* lutetium polonide (space group #194): HISS lowest q = 0 optical phonon frequency ν_opt (minus sign if imaginary) 71.79 cm^-1
* YVSe4 (space group I41/a): PET-OMAD-S (machine-learned potential) lowest q = 0 optical phonon frequency ν_opt (minus sign if imaginary) 30.84 cm^-1
* CdHgZnSe3 (space group P3m1): Stillinger-Weber (force field) lowest q = 0 optical phonon frequency ν_opt (minus sign if imaginary) 49.85 cm^-1
* zirconium dodecaboride (space group #225), -1.2% biaxial strain in the (111) plane: CHGNet 0.3.0 (machine-learned potential) lowest q = 0 optical phonon frequency ν_opt (minus sign if imaginary) -54.49 cm^-1
* Ga1 Ni4 Pt4 (space group #139): DFT (PBEsol) lowest q = 0 optical phonon frequency ν_opt (minus sign if imaginary) 99.88 cm^-1
* Zr2Ir2InAl (space group P-6m2): PET-OMAD-S (machine-learned potential) lowest q = 0 optical phonon frequency ν_opt (minus sign if imaginary) 37.18 cm^-1
* Ca1 Cd1 O6 S1 Zn1 (space group #146): DFT (PBEsol) lowest q = 0 optical phonon frequency ν_opt (minus sign if imaginary) 87.24 cm^-1, optical reflectivity at a wavelength of 589 nm 13.89 %, real refractive index (589 nm) 2.188, optical extinction coefficient at a wavelength of 589 nm 0.001, real refractive index (193 nm) 2.197, optical extinction coefficient at a wavelength of 193 nm 0.744
* Mo4 Ta3 W2 (space group #164): EAM (force field) lowest q = 0 optical phonon frequency ν_opt (minus sign if imaginary) 98.38 cm^-1
* Si1 Ta8 (space group #139): DFT (PBEsol) lowest q = 0 optical phonon frequency ν_opt (minus sign if imaginary) 50.18 cm^-1
* C₁₄H₁₀N₂ (space group #14), at 0.5 GPa: HSE06+D3(BJ) lowest q = 0 optical phonon frequency ν_opt (minus sign if imaginary) 55.99 cm^-1
* Os1 Pd4 Sc5 (space group #123): HSE06 hybrid DFT lowest q = 0 optical phonon frequency ν_opt (minus sign if imaginary) 46.67 cm^-1
* Al1 In3 N1 Sb3 (space group #156): HSE06 hybrid DFT lowest q = 0 optical phonon frequency ν_opt (minus sign if imaginary) 26.46 cm^-1